Simulation summary

a free-standing (001) film of 6 cation layers cut from polar orthorhombic (Pca21) Hf0.5Zr0.5O2, polar axis c, Hf and Zr in alternate planes, 1×2 cell, with 2 × (OH⁻ added on the positive face and H⁺ added on the negative face), doped with 2 In for Hf and 1 O vacancy per 53 Å² cell, dopants in the outermost cation layer at the polarization's negative face
functional: one-shot HSE06 on r²SCAN+rVV10 orbitals and geometries
remark: not checked against measurements; includes a lasting rearrangement of the host
solution energy per In from bixbyite-type (C-type) In2O3, precipitating monoclinic HfO2: -0.213 eV per In

isolated slab with 6 metal-atom layers built from bulk P21/c HfO2 in the (001) orientation, 2×1 cell, bare, doped with 2 In for Hf and 1 O vacancy per 53 Å² cell, dopants in the outermost cation layer
functional: LDA on r²SCAN+rVV10 geometries
remark: not checked against measurements
solution energy per In from bixbyite-type (C-type) In2O3, precipitating monoclinic HfO2: -0.117 eV per In
change in the vacuum level difference across the slab relative to the undoped slab (surface closer to the dopants minus surface farther away): -0.05 eV

unsupported (110) slab of rutile SnO2 (space group P42/mnm) containing 6 cation layers, 2×1 cell, bare, doped with 2 In for Sn and 1 O vacancy per 43 Å² cell, dopants in the second cation layer
functional: r²SCAN on r²SCAN+rVV10 geometries
remark: not checked against measurements
solution energy (taking up bixbyite In2O3 and giving off rutile SnO2): 1.079 eV per In
change in the vacuum level difference across the slab relative to the undoped slab (surface closer to the dopants minus surface farther away): -0.03 eV

unsupported (0001) nanosheet of 7 cation layers taken from the wurtzite polymorph of ZnO (P6_3mc), 2×2 cell, with 2 × (OH⁻ added on the positive face and H⁺ added on the negative face), doped with 1 In for Zn and 1 N for O per 36 Å² cell, dopants in the outermost cation layer at the polarization's positive face
functional: LDA on r²SCAN+rVV10 geometries
remark: not checked against measurements
solution energy (taking up bixbyite In2O3 and NH3 and giving off wurtzite ZnO and H2O): 1.119 eV per In

I41/amd TiO2 (anatase) as a freestanding (101) slab 6 cation layers thick, 2×1 cell, bare, doped with 2 In for Ti and 1 O vacancy per 39 Å² cell, dopants in the outermost cation layer
functional: one-shot HSE06 on r²SCAN+rVV10 orbitals and geometries
remark: not checked against measurements
solution energy (taking up bixbyite In2O3 and giving off rutile TiO2): 1.188 eV per In